Calculated properties

crystal  functional  remark  low-frequency dielectric constant
melt-quenched amorphous Si₀.₇B₀.₁₆Mg₀.₁₄O₀.₄₁N₀.₉₁₃  r2SCAN  a learned potential made the glass  7.48